First-principles data

Q: What does DFT-r2SCAN give for intermetallic Y₆ZnSn₂ (P6̄2m)?
A: The PDOS(E_F) of yttrium 4d orbitals per eV per atom of Y is 0.66, the PDOS(E_F) of zinc 3d orbitals per eV per atom of Zn is 0.012, the PDOS(E_F) of tin 5s orbitals per eV per atom of Sn is 0.006 and the PDOS(E_F) of tin 5p orbitals per eV per atom of Sn is 0.12.

Q: What does DFT-r2SCAN give for intermetallic YPt₅ (P6/mmm)?
A: The first-neighbor distance r(Pt–Pt) is 2.65 Å and the NN Y–Pt separation is 3.06 Å.

Q: What does DFT-r2SCAN give for Sr3Ru(CN)3 (P63/m)?
A: The magnitude of C_Q(N) is 1.82 MHz and the highest ν_NQR(N) is 1.38 MHz.

Q: What does DFT-r2SCAN give for intermetallic CrPd₄Pt₃ (Immm)?
A: The average net Bader charge per Cr atom is 1.17 e, the average net Bader charge per Pd atom is -0.01 e and the average net Bader charge per Pt atom is -0.38 e.

Q: What does DFT-r2SCAN give for RhGeRuO₆ (P4₂nm)?
A: The logarithmic derivative of the magnetic moment with respect to volume is 1.35 and the bulk modulus (K) is 260 GPa.

Q: What does r2SCAN+rVV10 give for H₂I₃ (Fdd2)?
A: The N(E_F) is 0.49 per eV per atom.

Q: What does DFT-r2SCAN give for zinc monoxide (Pnma)?
A: The hull distance is 48 meV/atom, the atomisation energy per atom is 3.74 eV/atom and the ρ is 5.60 g/cm^3.
In experiments on ZnO (hexagonal, P63mc), the density is 5.66 g/cm³. In experiments on ZnO (wurtzite, P63mc), the cohesive energy is 3.76 eV per atom.

Q: What does DFT-r2SCAN give for barium neodymium zinc sulfide (BaNd₂ZnS₅) (I4/mcm)?
A: The shear modulus is 37.1 GPa, the elastic modulus (E) is 94.1 GPa, the Poisson's ratio is 0.27, the ρ is 5.09 g/cm^3, the bulk modulus (K) is 67.2 GPa and the universal anisotropy factor A_U is 0.08.

Q: What does r2SCAN+U give for barium calcium neptunium oxide (Ba₃CaNp₂O₉) (C2)?
A: The volume per atom is 16.6 Å³/atom.

Q: What does r2SCAN+rVV10 give for Ba5Cd2As4O2 (C2/m)?
A: The electric field gradient (EFG) V_zz at cadmium nuclei is 2.21 ×10²¹ V/m², the quadrupole asymmetry parameter for cadmium is 0.95, the electric field gradient (EFG) V_zz at oxygen nuclei is 1.17 ×10²¹ V/m², the quadrupole asymmetry parameter for oxygen is 0.40, the magnitude of C_Q(O) is 0.726 MHz and the highest ν_NQR(O) is 0.212 MHz.

Task: estimate the r2SCAN+rVV10 result for NaAcSn2Br8 (P2/m).
Answer: volume per atom 35.2 Å³/atom

Q: What does DFT-r2SCAN give for YMgO(BO₃) (Pnma)?
A: The electric field gradient (EFG) V_zz at magnesium nuclei is -2.89 ×10²¹ V/m², the quadrupole asymmetry parameter for magnesium is 0.37, the magnitude of C_Q(Mg) is 13.9 MHz, the highest ν_NQR(Mg) is 4.07 MHz, the electric field gradient (EFG) V_zz at yttrium nuclei is 9.31 ×10²¹ V/m² and the quadrupole asymmetry parameter for yttrium is 0.54.

Q: What does r2SCAN+rVV10 give for barium titanium antimonide (Ba₄TiSb₄) (P4₂/nmc)?
A: The electric field gradient (EFG) V_zz at barium nuclei is 2.96 ×10²¹ V/m², the quadrupole asymmetry parameter for barium is 0.13, the magnitude of C_Q(Ba) is 16.9 MHz, the highest ν_NQR(Ba) is 8.47 MHz, the electric field gradient (EFG) V_zz at titanium nuclei is 1.19 ×10²¹ V/m² and the quadrupole asymmetry parameter for titanium is 0.00.

Q: What does DFT-r2SCAN give for intermetallic NbFeNiRu (Pmmm)?
A: The NN Fe–Ni separation is 2.61 Å and the NN Nb–Ru separation is 2.61 Å.

Q: What does r2SCAN+rVV10 give for C₆H₁₆BrN (P2₁)?
A: The hull distance is 50 meV/atom, the atomisation energy per atom is 4.01 eV/atom and the ρ is 1.44 g/cm^3.

Task: estimate the DFT-r2SCAN result for thallium barium bismuth oxide (TlBa₂BiO₆) (C2/m).
Answer: density of states effective mass for electrons 0.56 m₀, effective density of states in the conduction band at 300 K 1e+19 cm^-3, E_CB2 − E_CB1 4.94 eV, effective mass (holes) 0.84 m₀, hole density-of-states effective mass 2.5 m₀ and effective density of states in the valence band at 300 K 1e+20 cm^-3